Within HSE06 hybrid DFT, a Sc-on-Y substitution in YAlO3 (space group R-3c) (1 in 8) is found to have a calculated widest gap near the Fermi level of 6.313 eV and a calculated gap between filled and empty levels of 6.313 eV. Within PET-OMat-S (machine-learned potential), As substituting for Se in a sheet of TiSe2 (1 in 24) is found to have a substitution energy of 1.50 eV. KAgF6 (space group R-3m) was studied in r2SCAN meta-GGA, where its calculated widest gap near the Fermi level equals 1.717 eV and its calculated gap between filled and empty levels equals 1.717 eV. Within r2SCAN meta-GGA, the (001) surface of Zr6N2O (space group Pnnm) (4.9 Å film) is found to have a work function of 3.18 eV. An isolated sheet of UO2Br (space group Cmcm) (1 layer) was studied in HSE06+D3(BJ), where its largest spin moment on one atom equals 0.867 μB. The (100) surface of Ni3Cu2Al5 (space group Cmmm) (8.1 Å film) was studied in SG4, where its density of states within about 0.2 eV of the Fermi level equals 0.477 states/eV per atom. A neutral missing Ir atom in NbRuIr2 (space group P4/mmm) (32-atom cell, from the pure elements) was studied in r2SCAN meta-GGA, where its formation energy equals 3.48 eV. Within EAM (force field), a (11-20)-oriented surface of Fe2Co (space group P-6m2) (6.1 Å film) is found to have a surface energy of 1.88 J/m². Within r2SCAN+SOC, a Se-on-As substitution (next to 3 Ga and 1 In) in ordered In0.5Ga1.5NAs (space group Pm) (1 in 8) (remark: doubtful: it includes the strain energy of another functional's geometry) is found to have a substitution energy of -0.53 eV. A (11-20)-oriented surface of CaRuGa2 (space group R-3m) (4.2 Å film) was studied in r2SCAN meta-GGA, where its work function equals 2.98 eV. Within r2SCAN+D3(BJ), a Sb-on-Sn substitution (site 1 of 2) in Zr2TiSn2Se10 (space group P3m1) (1 in 6) is found to have a lattice constant a of 3.763 Å, a lattice constant c of 30.83 Å, a mean distance from the doped site to its 6 nearest neighbours of 2.740 Å and a change in volume per atom of 0.168 %. The (10-11) surface of Mo6Ni7 (space group R-3m) (4.0 Å film) was studied in HSEsol (remark: doubtful: it includes the strain energy of another functional's geometry), where its surface energy equals 2.91 J/m². Within GGA-PBEsol, a neutral H interstitial defect in Ti3IrO (space group I4/mcm) (30-atom cell) is found to have a density of states within about 0.4 eV of the Fermi level of 0.806 states/eV per atom. Within vdW-DF-cx, a Si-on-O substitution in BaWO4 (space group C2/c) (1 in 16) is found to have a calculated widest gap near the Fermi level of 1.843 eV and a calculated gap between filled and empty levels of 1.127 eV. Within GGA-PBEsol, a (110)-oriented surface of CoAgCu4 (space group P4mm) (7.3 Å film) is found to have a net magnetic moment of 0.28 μB per atom. Within HSE06 hybrid DFT, a (101)-oriented surface of Mn3Ni2 (space group P4/mmm) (10.8 Å film) (remark: doubtful: it includes the strain energy of another functional's geometry) is found to have a surface energy of 1.61 J/m².